With ωB97X-D3(BJ), we obtain for gaseous WCl4(OH) (name: tetrachloro(hydroxo)tungsten) a ∠(Cl–W–O)_max of 123 deg.
With ωB97X-D3(BJ), we obtain for gaseous WCl3(OH) (name: trichloro(hydroxo)tungsten) a ∠(Cl–W–O)_max of 114 deg.
With ωB97X-D3(BJ), we obtain for gaseous WCl3(OH)⁻ (quartet, anion of: trichloro(hydroxo)tungsten) a ∠(Cl–W–O)_max of 137 deg.